Compound	Space group	Case	Method	Remark	Maximum zone-center phonon frequency (no LO-TO splitting) [cm⁻¹]
NiFeCu2Co6	No. 38	-	EAM (force field)	without LO-TO splitting	306
LiTaF6 (lithium hexafluorotantalate)	No. 132	-	HSE	without LO-TO splitting	698
Ir2Nb	No. 191	-	HSE	without LO-TO splitting	224
Rh2CrCd	No. 123	-	GGA-PBEsol	without LO-TO splitting	299
Mo2NbSiN2	No. 99	-	PET-OMat-S (machine-learned potential)	without LO-TO splitting	561
AlCuTi	No. 74	-	MACE-MPA-0 (machine-learned potential)	without LO-TO splitting	425
K2CdSiTe4	I-42m	-	GGA-PBEsol	without LO-TO splitting	335
Zr2ZnAl	P4/mmm	-	SevenNet-l3i5 (machine-learned potential)	doubtful: it relaxed to a cell whose proportions differ from the given one's by over 8%; without LO-TO splitting	301
Co2RuV	No. 123	-	GGA-PBEsol	without LO-TO splitting	246
ZnScInO4	No. 160	-	GGA-PBEsol	without LO-TO splitting	625
RhCu2Cl6	No. 148	-	r2SCAN+D3(BJ)	without LO-TO splitting	329
BAl6P2As5	No. 44	-	PET-OMAD-S (machine-learned potential)	without LO-TO splitting	575
In4BSb5	No. 166	-	PET-MAD-S 1.6 (machine-learned potential)	without LO-TO splitting	192
C3H6N8	No. 2	at 0.5 GPa	rVV10	without LO-TO splitting	3384
C18H12ClN3O3	No. 2	at 8 GPa	HSE06+D3(BJ)	without LO-TO splitting	3394
CoFeMn8Ti10	No. 139	-	MACE-MPA-0 (machine-learned potential)	without LO-TO splitting	305
PtZnLa2O6	No. 12	-	MACE-MPA-0 (machine-learned potential)	without LO-TO splitting	594
RhBaO6Cl	No. 149	-	MACE-MPA-0 (machine-learned potential)	without LO-TO splitting	615
InAl5N5Sb	Cm	-	MACE-MPA-0 (machine-learned potential)	without LO-TO splitting	798
ZnPb2S3	No. 139	-	MACE-MPA-0 (machine-learned potential)	without LO-TO splitting	330
Nb3ZrSi2Sn2	No. 187	-	GGA-PBEsol	without LO-TO splitting	423
V2CS	P63/mmc	-	HSE12s	without LO-TO splitting	692
Co4Sc5Si	No. 123	-	r²SCAN	without LO-TO splitting	324
rosiaite (lead metaantimonate)	-	-0.75% uniaxial strain along [1-100]	GGA-PBEsol	without LO-TO splitting	643
CuAu2Y3Mg3	No. 189	-	PET-OMat-S (machine-learned potential)	without LO-TO splitting	242
C28H20F4N6	No. 11	at 3 GPa	PET-OMAD-S+D3(BJ) (machine-learned potential)	without LO-TO splitting	3290
Cd2Au3AsO6	No. 12	-	GGA-PBEsol	without LO-TO splitting	652
GeCoSi	No. 62	-	PET-OMat-S (machine-learned potential)	without LO-TO splitting	364
Al2AgAsSe2	No. 119	-	PET-OMat-S (machine-learned potential)	without LO-TO splitting	381
C10Br8N2	P21/c	at 3 GPa	r2SCAN+D3(BJ)	without LO-TO splitting	2149
VNb2TaN4	No. 25	+1% biaxial strain in the (001) plane	PET-OMAD-S+D3(BJ) (machine-learned potential)	without LO-TO splitting	648
BaInSiF	P4/nmm	-	PET-MAD-S 1.6 (machine-learned potential)	without LO-TO splitting	285